compound; space group; functional; wavelength (dip in reflectance) [nm]; reflectance (dip in reflectance) [%]
La3MgIn2; P-3m1; DFT-r2SCAN; 410; 53